At the SCAN+rVV10 level, a (110)-oriented surface of AuAg4Zn4 (I4/mmm) (18.6 Å thick) (remark: doubtful: it includes the strain energy of another functional's geometry) shows a surface energy of 1.2 J/m2.
At the r2SCAN+rVV10 level, a (100)-oriented surface of KNaLaNbO5 (P4/nmm) (11.5 Å thick) shows a surface energy of 1.1 J/m2.
At the vdW-DF3-opt1 level, the (110) surface of LaYRuCu (F-43m) (4.9 Å film) (remark: doubtful: it includes the strain energy of another functional's geometry) shows a surface energy of 1.0 J/m2.
According to HSE06, the neutral point defect Cu_{i} in ordered In0.125Ga0.625Al0.25N (P3m1) (48-atom supercell) (remark: doubtful) has a calculated widest gap near the Fermi level of 1.063 eV, a net spin moment of the cell of 0.500 μB and a largest spin moment on one atom of 0.061 μB.
At the HSE06 level, Ag substituting for Au (11-fold site) in MgAu7Al2 (Fmmm) (1 in 21) (remark: doubtful: it includes the strain energy of another functional's geometry) shows a substitution energy of 0.4 eV.
At the PBEsol level, the neutral point defect V_{O} (site 2 of 4) in ordered ScTa0.5Nb0.5O4 (C2) (24-atom supercell, referenced to the pure elements) shows a defect formation energy of 5.7 eV.
At the r2SCAN level, La6CN2O3 (C2/m) shows a density of states within about 0.4 eV of the Fermi level of 0.247 states/eV per atom.
According to PBEsol+D3, a (11-20)-oriented surface of Ga2Al2NP3 (P3m1) (7.3 Å thick) has a calculated smallest direct gap of 1.778 eV.
According to r2SCAN+D3(BJ), a sheet of CdI2 (P-3m1) (3 layers) has an electron affinity of 3.9 eV.
According to AM05, the point defect Zn_{Ge} in ordered V3Sn0.5Ge0.5 (Pm-3) (1 in every 4 substituted) has a density of states within about 0.4 eV of the Fermi level of 1.360 states/eV per atom.
According to r2SCAN, S substituting for O (site 2 of 3) in LiLa2MoO6 (P21/c) (1 in 24) (remark: doubtful) has a calculated widest gap near the Fermi level of 1.637 eV.
At the HSE06 level, the (010) surface of monoclinic ScOF (P21/c) (10.2 Å film) shows a calculated smallest direct gap of 3.512 eV.
According to PBEsol, the neutral point defect V_{Zr} (next to 4 P) in Zr4GeP2 (P21/m) (28-atom supercell, referenced to the pure elements) has a defect formation energy of 3.5 eV.
According to PBEsol, HfCrP (P-62m) has a calculated band gap of 0.0 eV.
According to r2SCAN, ordered Zr1.5Ti0.5CdAu (P21/m) has a mean distance from Ti to its 9 nearest neighbours of 2.947 Å and a mean distance from Zr to its 9 nearest neighbours of 3.042 Å.
At the HSE12 level, a (001)-oriented surface of orthorhombic perovskite YScO3 (8.1 Å thick) (remark: doubtful: it includes the strain energy of another functional's geometry) shows a surface energy of 1.5 J/m2.
According to r2SCAN, the neutral point defect H_{i} in Ti5Ge3 (Fmmm) (32-atom supercell, Ti-rich conditions) has a defect formation energy of -1.1 eV.
At the PBEsol level, a (110)-oriented surface of Sc2CoIn (P4/mmm) (6.7 Å thick) shows a density of states within about 0.2 eV of the Fermi level of 1.128 states/eV per atom and a largest spin moment on one atom of 0.000 μB.
According to PET-OMat-S (machine-learned potential), a (100)-oriented surface of Ag7In3 (C2/m) (14.6 Å thick) has a surface energy of 0.6 J/m2.
According to HSE06, Ba2SrAlO (P4/mmm) (remark: doubtful: the cell and its end members may not have kept one structure) has an energy of mixing from Ba3AlO and Sr3AlO in the Pm-3m structure of 2.900 meV/atom.
At the r2SCAN level, Ti3MoNi2 (P4/mmm) shows a density of states within about 0.2 eV of the Fermi level of 1.074 states/eV per atom.
According to HISS, a neutral La vacancy in LaPtSn (P31m) (27-atom cell) has a density of states within about 0.4 eV of the Fermi level of 0.288 states/eV per atom.
At the r2SCAN level, the neutral point defect V_{P} (site 6 of 6) in In3GaAl2P6 (Cm) (36-atom supercell) shows a mean outward shift of the defect site's first shell of neighbours of -0.243 Å and a largest shift of a host atom of 0.417 Å.
According to r2SCAN, the point defect Ir_{In} in CuAu-type CuInS2 (1 in every 8 substituted) has a net spin moment of the cell of 2 μB and a largest spin moment on one atom of 0.984 μB.